EuIn2Al2 (Imm2) by LAK (remark: doubtful) -> density of electronic states g(E) within roughly 0.2 eV on either side of the Fermi level 0.284 states/eV per atom, near-EF spin polarization 23.38 %
MnFePd3Ni3 (P-4m2) by PBEsol -> density of electronic states g(E) within roughly 0.2 eV on either side of the Fermi level 0.722 states/eV per atom, near-EF spin polarization -41.33 %, highest spin magnetic moment among all atomic sites 3.489 μ_B
Ag3Pt3Si2 (Pmmm) by r2SCAN+rVV10 -> density of electronic states g(E) within roughly 0.2 eV on either side of the Fermi level 0.466 states/eV per atom
VMo2Si6 (Fmmm) by RPBE -> density of electronic states g(E) within roughly 0.2 eV on either side of the Fermi level 0.354 states/eV per atom
BaSrIrO4 (I4mm), [110]–[001] shear strain: +4.5% by PW91 -> density of electronic states g(E) within roughly 0.2 eV on either side of the Fermi level 0.533 states/eV per atom
ScV2N2I (P-6m2) by LDA -> density of electronic states g(E) within roughly 0.2 eV on either side of the Fermi level 0.777 states/eV per atom, highest spin magnetic moment among all atomic sites 0.000 μ_B
Au (Fm-3m), at 2 GPa by revPBE -> density of electronic states g(E) within roughly 0.2 eV on either side of the Fermi level 0.279 states/eV per atom, Fermi-surface average of vF 13.57 10⁵ m/s
Sb2GaAs3 (I-4m2) by LDA -> density of electronic states g(E) within roughly 0.2 eV on either side of the Fermi level 0.291 states/eV per atom